First-principles data

## amorphous InGaZnO4, O atom (neighbours Ga at 1.93 Å (which has 3 O), In at 2.18 Å (6 O), In at 2.18 Å (5 O), In at 2.23 Å (4 O); 2.77 Å from the defect) at an O vacancy holding one H (charge 0; as H on metal; the missing O was bonded to 2 In and 1 Ga; nearest metals Ga at 2.1 Å, Ga at 2.3 Å, In at 2.5 Å, In at 2.7 Å and In at 3.4 Å)
HSE06 on r2SCAN geometries results
remark: a learned potential made the glass; it may ionize in a larger cell; this form is never the stable one in HSE06
s-orbital spin population in the atom's PAW sphere: 0.010 electrons
p component of the local spin magnetization in the PAW sphere: 0.034 electrons